First-principles data

the gas-phase reaction SiMe3(OMe) + NH3 → SiMe3(NH2) + MeOH by PBE0-D3(BJ) => magnitude of the imaginary vibrational frequency at the first-order saddle point 654 cm-1, internuclear distance of the partially broken N-H bond in the activated complex 1.163 Å, internuclear distance of the partially broken Si-O bond in the activated complex 2.147 Å, interatomic distance between oxygen and hydrogen in the transition state, for the bond that forms 1.314 Å, interatomic distance between silicon and nitrogen in the transition state, for the bond that forms 1.893 Å
*MoH(CO)3 → *Mo(CO)3 + *H over Mo(110) by rev-vdW-DF2 (remark: this method missed its lab check) => ETS − EIS, with the adsorbed reactant as initial state 0.29 eV
electron-induced loss of a singly charged bromine cation from gas-phase BCl2Br leaving neutral BCl2 and 2 free electrons by B2GP-PLYP-D3(BJ)//ωB97X-D3(BJ) (remark: not checked against measurements) => thermochemical reaction threshold ΔE(0 K) 15.89 eV
Sr-doped polar orthorhombic ZrO2 (Pca2₁) with Sr on 3.12% of cation sites and charge-compensating vacancies on 1.56% of O sites, (111)-oriented film, ε = 0% (biaxial), one Zr31SrO63 special quasirandom structure, monodomain, x1 along the long cell axis, x3 along P referenced to fluorite by PBEsol (remark: not checked against measurements) => stiffness coefficient C11 348 GPa, stiffness coefficient C22 352 GPa, stiffness coefficient C33 349 GPa, stiffness coefficient C23 119 GPa, stiffness coefficient C13 110 GPa, stiffness coefficient C12 139 GPa
the reaction ScCp2Cl* + H* → ScCpCl* + CpH* on Sc/Si-terminated ScSi(010) (axes c < a < b) by rev-vdW-DF2 (remark: this method puts whole depositions too far uphill; the program warned about an electronic state) => reaction energy E_rxn, non-interacting separate adsorbates 0.96 eV
H3O⁺-assisted hydrolysis of Si(OH)3–OSiF3 (a cluster mimicking SiO2) at the Si–O bond in water, associative attack at 1 molar etchant, with 3 more water molecules included explicitly by ωB97M-V/C-PCM//B3LYP-D4 (remark: this method missed its lab check; the change with temperature is unreliable; probably too high, as the hydronium must stay beside the bond) => log10 of the pseudo-first-order Eyring rate constant per bond in s⁻¹ at 80 °C and 1 mol/L etchant -1.2, log10 of the pseudo-first-order Eyring rate constant per bond in s⁻¹ at 160 °C and 1 mol/L etchant -0.3
Pca2₁ Hf0.5Zr0.5O2 with Sc on 12.5% and Nb on 12.5% of the cation sites, zero external stress, one Hf12Zr12Sc4Nb4O64 SQS supercell, one domain, index 1 for the long axis and 3 for the polar axis, pointing along P relative to fluorite by LDA (remark: not checked against measurements) => stiffness coefficient C44 88 GPa, stiffness coefficient C55 93 GPa, stiffness coefficient C66 133 GPa
a-InGaZnO (In:Ga:Zn = 4:1:1), O atom (bonded to 3 In and 1 Zn at 2.06 to 2.31 Å), sample 1, generated by quenching, no defect introduced by r²SCAN with semicore states (remark: such values missed their lab check; a learned potential made the glass) => NQCC C_Q for ¹⁷O 2.95 MHz
amorphous SiO2 with a methylated surface, used as a model of SiOCH, having 2.8 Si-CH3 and 1.4 OH per square nanometer, reaction O-H* + MoCl5 → O-MoCl4* + HCl at a full inhibitor layer of butylphosphonic acid (bound by BuPO3H2 + OH* → PC4H10O3* + H2O; 0.7 per nm²), surface cell area 1.45 nm², p = 10 Pa by transition-state theory on r²SCAN+rVV10 (remark: not checked against measurements; one patch of a glass that a learned potential made; the slab may have a lower form; with estimated vibrations) => log10 of the frequency factor for reaction of the adsorbed molecule in s⁻¹ at 400 °C 13.0, log10 k_fwd (k_fwd in s⁻¹, adsorbed reactant) at 400 °C -9.5
beta-Si3N4 in P63/m, Ga on Si's site, charge -1, no free-carrier scattering, 1e20 defects/cm³, averaged over directions by PBEsol (partly with r²SCAN force constants) + T-matrix and Boltzmann transport (remark: the same calculation in r2SCAN missed its lab check on dopants that give free carriers; the defect's scattering is probably a little low; this method makes the pure crystal's conductivity far too high) => lattice thermal conductivity at 300 K with defect scattering from force-constant changes only 117 W m⁻¹ K⁻¹
monoclinic gallium oxide, substitutional Na impurity at the Ga site (Na_Ga), charge -1, spin 1/2, on the Ga site with 6 O at a mean 2.00 Å, about C1 symmetry, nucleus: O with 2 Ga at 1.77 to 1.78 Å and 1 Na at 2.11 Å, 3.18 Å from the atom with the most spin by PBEsol on HSE06 geometries => ¹⁷O Fermi contact term -5.43 MHz, A_dip(¹⁷O) (A∥ = A_iso + 2A_dip) -15.4 MHz, net spin within the atom's Voronoi cell 0.102 electrons
an O vacancy with added N near the interface of amorphous SiO2 on amorphous InGaZnO4 (model 2), 1.8 Å into the amorphous SiO2 from interface 2 by HSE06 (remark: one site in one model; shallow levels aren't counted) => preferred charge state for a Fermi level at the valence band top of amorphous InGaZnO4 3 e, most stable charge state when EF lies at the CBM of a-InGaZnO4 -1 e
S incorporated on an interfacial Al lattice site in a commensurate RuAl(110)/Ti(0001) heterostructure, 1.26 nm² of interface per solute atom, supercell with 10:18 surface cells, rotation angle 5.3°, in-plane strains in Ti of -2.2% and -4.2% by RPBE (remark: not checked against measurements; an idealized interface, with no sites tried inside the Ti) => min E_seg vs. substitutional solute in bulk RuAl (E_seg < 0: segregation favored) -0.50 eV
Al-terminated L12 Al3Sc(100) with one adsorbed F atom per cell, lateral cell area of 134 Å² by LAK + Boltzmann transport (remark: the same calculation in r2SCAN missed its lab check on pure metals) => 1 − p, with p the Fuchs specularity parameter (0 for specular reflection) 0.217, surface-scattering contribution to the resistivity–thickness product per surface, thick-film limit 5.84 μΩ cm nm, σ_diff per defect 26.6 Å², defect-induced increase in the resistivity-thickness product, scaled to a defect density of 1 nm⁻² 7.14 μΩ cm nm
Mo(OH)Cl4 adsorbed on Si-terminated Mo5Si3(110) by r²SCAN+rVV10//rev-vdW-DF2 (remark: the same calculation in rev-vdW-DF2 missed its lab check) => reaction energy to form it from solid molybdenum and gaseous HCl, H2O and H2 -5.04 eV
hexagonal NbSi2 (niobium disilicide) in No. 180, substrate-free layer, 0.44 nm thick, parallel to the (0001) plane, 2 monolayers, 300 K, transport along [11-20] by PBEsol on rescaled r²SCAN geometries (remark: not checked against measurements) => ballistic Landauer conductance per unit width at μ − EF = -0.2 eV 3.26 G₀/nm, ballistic Landauer conductance per unit width at μ − EF = -0.1 eV 3.38 G₀/nm, ballistic Landauer conductance per unit width at μ − EF = +0.1 eV 3.53 G₀/nm, ballistic Landauer conductance per unit width at μ − EF = +0.2 eV 3.21 G₀/nm